r2SCAN+rVV10 gives the etch step *NH + HBr(g) → Br (on 1 Zr) + *NH-H (HBr splitting its H-Br bond; once the site has reacted with 1 HBr) on bare ZrN(100) (1.36 nm² cell) a Bader charge on the reacting Zr atom in the transition state of 1.98 e, a Bader charge on the reacting N atom in the transition state of -1.73 e, a Bader charge on the reacting Br atom in the transition state of -0.36 e and a Bader charge on the reacting H atom in the transition state of 0.20 e.
r2SCAN+rVV10 predicts that the reaction Zr(NMe2)4 → Zr(NMe2)3* + NMe2* (Zr(NMe2)4 = tetrakis(dimethylamido)zirconium) on clean (111) surface of copper (0.88 nm² supercell) (remark: crowded by its periodic images) has a Bader charge on the reacting Zr atom in the transition state of 2.22 e and a Bader charge on the reacting N atom in the transition state of -1.14 e.
r2SCAN+rVV10 predicts that the ligand transfer F* + TiCl4 → Cl* + TiFCl3, which hands Cl to a top Zr atom (originally bonded to 5 F and 3 O) on fluorinated monoclinic ZrO2(-111), with 18.0 F per nm² (1.33 nm² cell) (remark: the starting site has a lower form; the surface is metastable, as it has a lower form) has a Bader charge on the reacting Zr atom in the transition state of 2.76 e, a Bader charge on the reacting F atom in the transition state of -0.71 e, a Bader charge on the reacting Ti atom in the transition state of 2.12 e and a Bader charge on the reacting Cl atom in the transition state of -0.65 e.